First-principles data

r2SCAN run on MgPt3Zn2 (space group No. 65) finished: maximum ρλ over the transport axes = 14.5 ×10⁻¹⁶ Ω m²
r2SCAN run on HfZr2NiCu2Al3 (space group Amm2) finished: plasma energy = 2.40 eV, Fermi velocity v_F (rms) = 2.82 ×10⁵ m/s, ρ_0 × λ = 26.3 ×10⁻¹⁶ Ω m², ħω_p,min = 1.48 eV, maximum plasma energy ħω_p = 3.55 eV, electrical resistivity times electron mean free path (ρ·λ) for transport along the best axis = 12.9 ×10⁻¹⁶ Ω m²